First-principles data

r2SCAN+U run on orthorhombic CsMn₂O₄ (space group Pmmn, orthorhombic) finished: mean Bader basin volume (Cs) = 35.1 Å³, mean Bader basin volume (Mn) = 7.6 Å³, mean Bader basin volume (O) = 13.7 Å³
r2SCAN shifted to the HSE06 gap run on monoclinic Ag₂CuZnF₆ (space group P2₁/c, monoclinic) finished: refractive index at long wavelengths = 1.66, electronic permittivity = 2.75, refractive index at 589 nm = 1.68, birefringence at long wavelengths = 0.043, birefringence at 589 nm = 0.051, Abbe number = 36